DFT results

compound & space group & functional & result \\
\hline
MgAg$_{2}$Zn$_{9}$ & R$\bar{3}$m & r2SCAN meta-GGA & 4d-projected local density of states at the Fermi level per eV per silver atom 0.029; 3d-projected local density of states at the Fermi level per eV per zinc atom 0.004 \\
Sc$_{3}$In$_{2}$ & R$\bar{3}$m & r2SCAN meta-GGA & mean ε2 over 800–2500 nm (interband only, no Drude term) 29 \\
RaMg$_{2}$As$_{2}$ & P$\bar{3}$m1 & HSE06 hybrid DFT & calculated direct band gap 1.84 eV; calculated energy gap including spin-orbit interaction 1.59 eV; calculated SOC-corrected minimum direct gap 1.73 eV \\
Mn$_{2}$ZnGa & I4/mmm & r2SCAN meta-GGA & mean atoms-in-molecules (AIM) charge on Mn 0.35 e; mean atoms-in-molecules (AIM) charge on Zn -0.28 e; mean atoms-in-molecules (AIM) charge on Ga -0.42 e \\
Zr$_{4}$Zn$_{3}$ & I4/mmm & r2SCAN meta-GGA & E$_{form}$ -0.2 eV/atom \\
MgTiPtGa & F$\bar{4}$3m & r2SCAN meta-GGA & elastic constant C$_{11}$ 143 GPa; elastic constant C$_{12}$ 127 GPa; elastic constant C$_{44}$ 73.5 GPa \\
YRuAl$_{5}$ & P4/mmm & r2SCAN meta-GGA & K$_{0}$ 101 GPa \\
DyOsB$_{2}$ & Pnma & r2SCAN meta-GGA & density of states at the Fermi level with spin-orbit coupling 0.31 per eV per atom \\